Calculated properties

tetragonal AgInSiTe4 (I-4, tetragonal); r2SCAN; energy of formation: -0.3 eV per atom
phenakite-type LiGaSiO4; r2SCAN; energy of formation: -2.6 eV per atom
rhombohedral Ti3IrH4 (R32, rhombohedral); r2SCAN; energy of formation: -0.5 eV per atom
tetragonal CaGdAlO4 (I4mm, tetragonal); r2SCAN; energy of formation: -3.5 eV per atom
LaNiGeH (Cc); PBE; energy of formation: -0.6 eV per atom
tetragonal YScB8 (P4/mbm, tetragonal); r2SCAN; energy of formation: -0.6 eV per atom
hexagonal LaCuAs (P63/mmc, hexagonal); r2SCAN; energy of formation: -1.1 eV per atom
monoclinic Ra2LuPaO6 (C2/m, monoclinic); r2SCAN; energy of formation: -3.6 eV per atom